DFT results

[ωB97X-D3(BJ)] the gas-phase ligand exchange AlH(CH3)2 + SiH2Cl2 → AlH(CH3)Cl + SiH2ClCH3: newly formed Al–Cl bond distance in product 1 = 2.10 angstrom, MBO of the newly formed Al–Cl bond in product 1 = 1.16, net atomic charge of Al in the first product by Hirshfeld partitioning = 0.55 e, length of the newly formed Si–C bond in the second product = 1.86 angstrom, Mayer bond order of the new Si-C bond in the second product = 1.13, partial atomic charge of silicon in the second product (Hirshfeld method) = 0.35 e
[HSE06 on r²SCAN geometries] a-InGaZnO (In:Ga:Zn = 1:3:2), O atom (bonded to 2 Ga and 1 Zn; 3.05 Å from the defect) at interstitial H (charge -1; as H on metal; nearest metals Zn at 1.7 Å, Zn at 1.7 Å, Ga at 2.8 Å, Ga at 3.0 Å and Ga at 3.4 Å) (remark: such values missed their lab check; a learned potential made the glass; usually not the lowest form at this charge): ¹⁷O C_Q = -5.21 MHz
[transition-state theory with Eckart tunneling on PBE0-D3(BJ)//ωB97X-D3(BJ)] vapor-phase abstraction reaction of PtCl2(CO)2 with hydrogen atoms producing PtCl(CO)2 and HCl (remark: not checked against measurements; in ωB97M-V at 300 °C it's limited by collisions, so only an upper bound; overstated, as the saddle lies below the reactants; strong spin-orbit coupling is left out): base-10 logarithm of the limiting high-pressure rate constant k∞ in cm³ molecule⁻¹ s⁻¹ at 100 °C = -8.7, base-10 logarithm of the limiting high-pressure rate constant k∞ in cm³ molecule⁻¹ s⁻¹ at 200 °C = -8.6, base-10 logarithm of the limiting high-pressure rate constant k∞ in cm³ molecule⁻¹ s⁻¹ at 300 °C = -8.6, base-10 logarithm of the limiting high-pressure rate constant k∞ in cm³ molecule⁻¹ s⁻¹ at 400 °C = -8.5
[rev-vdW-DF2] the reaction tmeda* → CH3N(CH2)CH2CH2N(CH3)CH3* + H* on Ni/Si-terminated NiSi(111), tmeda: tetramethylethylenediamine: d(C–H) at the transition state for the bond being cleaved = 1.91 angstrom, rigid-slab imaginary frequency at the first-order saddle point, given as a positive number = 326 1/cm, net charge on the adsorbate at the saddle point (Bader partitioning) = -0.20 e, zero-point energy contribution to the forward activation barrier = -0.22 eV
[r²SCAN + harmonic transition-state theory] oxygen vacancy (V_O) close to the interface between amorphous HfO2 and amorphous InGaZn4O7, 6.6 Å into the amorphous InGaZn4O7 from interface 2, total charge +1, reaction: H in the O vacancy → the vacancy + H on a nearby anion (remark: one path at one site in one model; an end point may not be fully relaxed; the path dips below its start; only H's modes are counted; no tunnelling; not checked against measurements): deuterium kinetic isotope effect (kH/kD) on the forward rate constant at 125 °C = 1.9, deuterium kinetic isotope effect (kH/kD) on the forward rate constant at 400 °C = 1.6
[HSE06 hybrid DFT] zincblende SiC, nitrogen–boron complex (N_C–B_C), lowest-energy structure taken separately for each charge (remark: not checked against measurements): formation energy change ΔE_form of the defect in charge state 0 for a -1.5% hydrostatic change in cell volume = 48 meV, formation energy change ΔE_form of the defect in charge state 0 for a +1.5% hydrostatic change in cell volume = -48 meV, formation energy relative to the unstrained crystal at -2% biaxial strain in the (001) plane, most stable orientation, defect charge 0 = 65 meV, formation energy relative to the unstrained crystal at +2% biaxial strain in the (001) plane, most stable orientation, defect charge 0 = -98 meV, strain-induced shift in formation energy for the lowest-energy defect orientation, uniaxial stress along [110], -1% strain, q = 0 = 17 meV, strain-induced shift in formation energy for the lowest-energy defect orientation, uniaxial stress along [110], +1% strain, q = 0 = -26 meV
[r2SCAN meta-GGA] zincblende AlAs, substitutional carbon impurity at the arsenic site (C_As), in the q = -1 charge state: distance of the carbon atom from its nominal lattice position = 0.00 angstrom
[r²SCAN + T-matrix and Boltzmann transport] wurtzite GaN, substitutional arsenic impurity at the gallium site (As_Ga), direction-averaged value for charge-neutral defects (remark: this method missed its lab check): kL (300 K, defect conc. 1e17 cm⁻³) = 240 W m-1 K-1, lattice component of the thermal conductivity at 300 K with 1 × 10¹⁸ defects per cm³ = 236 W m-1 K-1, κ_lat(300 K) at a defect concentration of 1×10¹⁹ cm⁻³ = 205 W m-1 K-1, phonon thermal conductivity at 300 K and a defect density of 1 × 10²⁰ cm⁻³ = 115 W m-1 K-1, phonon thermal conductivity at 300 K and a defect density of 1 × 10²¹ cm⁻³ = 44.7 W m-1 K-1
[ωB97X-D3(BJ)] gas-phase reaction HfCl4 + cyclo[OSiH2OSiH2OSiH2OSiH2] → Hf(OSiH2OSiH2OSiH2OSiH2Cl)Cl3, second reactant: a molecular model of a siloxane ring of four Si; surface modeled: silica (remark: another of the model's groups binds in the highest saddle, which may lie too low): entropy of the singlet transition state relative to the separated reactants at 298 K and 1 bar = -201.0 J/(mol K), ZPE(TS) − ΣZPE(isolated reactants) for the singlet path = 4.0 kJ/mol
[optB86b-vdW on r²SCAN geometries] W2C (space group P-31m), titanium in an interstitial position (Ti_i) (remark: not checked against measurements): solution energy of Ti relative to bulk Ti = 3.91 eV
[HSE06 hybrid DFT] O vacancy with extra H and F, near the a-HfO2/a-In2O3 interface, in the amorphous HfO2, 0.0 Å away from interface 1 (remark: one site in one model; a lower structure may be missing; not checked against measurements): ΔE_pass vs. gas-phase H2 and F2 molecules, negative if exothermic, EF at the mid-gap of a-In2O3 = -5.57 eV, passivation reaction energy (negative if exothermic) from HF (Fermi level at mid-gap of amorphous In2O3) = -2.67 eV
[RPBE//rev-vdW-DF2] NH_ads + O_ads -> OH_ads + N_ads on NbSi2(10-12) (Si-terminated) (remark: not checked against measurements; the surface itself rearranges): reaction energy with each species adsorbed separately = 0.73 eV
[DFT (PBEsol)] layered hexagonal AlN doped with 16.7 cat% Sb, held flat, no applied stress, one SQS realization with cell contents Al40Sb8N48 (remark: not checked against measurements): relative energy (wurtzite phase = 0) = 237.9 meV per formula unit
[CCSD(T)//ωB97X-D3(BJ)] gas-phase dissociative electron attachment e⁻ + GaMe(NH2)2 → Ga(NH2)2⁻ + CH3 (remark: not checked against measurements): 0 K thermochemical limit for the reaction = 1.90 eV
[DFT (PBEsol)] Al vacancy on Al-terminated L12 Al3Lu(110), most stable bulk-truncated termination (remark: the same calculation in r2SCAN missed its lab check on pure metals' adatoms; a lower path may exist; this ideal face wouldn't be stable in equilibrium): activation energy for migration across [001] = 1.28 eV, sum of formation and migration energies for diffusion across [001], stoichiometric composition at 300 °C = 1.67 eV
[PBEsol ΔSCF on r²SCAN+rVV10 geometries] bare RuAl (110) substrate, surface Ru atom (bonded to H, 6 Al and 4 Ru, and to 2 C of the adsorbate; 0.2 Å above the adsorbate-free surface's top heavy atom) beside intact adsorbed acetylacetone (enol), coverage 1.00 × 10¹⁴ cm⁻² (remark: its lab check passed, but had no case like this; its calibration, in a metal, may not carry over): Ru 3d5/2 core-level binding energy relative to EF (calibrated against one experimental peak) = 278.92 eV